Simulation summary

Compound & Symmetry & System & Functional & Remark & Calculated band gap [eV] \\
\hline
InGeP & R3m & on the lattice of NaGeP & DFT-r2SCAN & - & 0.0 \\
In3GaS4Te2 & Cm & at 6 GPa & DFT-PBEsol & - & 0.0 \\
Hf6NiGa2 & P-62m & - & DFT-HSE06 & - & 0.0 \\
TiCrB$_{4}$ & #191 & in the MnCrB$_{4}$ lattice & HSEsol & - & 0.0 \\
TlSr$_{2}$BiO$_{5}$ & #71 & - & DD-RSH-CAM & - & 3.9 \\
Fe$_{2}$Ni$_{9}$Pb & #123 & - & DFT (LDA) & - & 0.0 \\
Zr$_{4}$PSe$_{5}$ & #12 & biaxially strained by +1.6% in the (001) plane & DFT-PBEsol & - & 0.0 \\
Tl2Ni3Se4 & Fmmm & - & DFT-HSE06 & - & 0.9 \\
trigonal BeHgMg2Te4 & P3m1 & - & DFT-HSE06 & - & 1.6 \\
Mn3N2 & I4/mmm & -1.5% uniaxial strain along [001] & DFT-r2SCAN & not the ground state & 0.0 \\
ZnSiCl$_{6}$ & #148 & - & DD-r²SCANH & - & 4.6 \\
VMo$_{8}$ & #139 & +2.4% biaxial (001) strain at constant perpendicular cell length & DFT-HSE06 & - & 0.0 \\